Calculated properties

Task: estimate the TM result for the (10-10) face of AlHf6As2 (space group P-62m) (18.8 Å film).
Answer: work function 3.77 eV